Simulation summary

With r2SCAN+rVV10, we obtain for orthorhombic Cs-La-Ti-Bi compound CsLa2Ti6Bi10 (Fmmm) a mean atomic volume of 28 Å³/atom.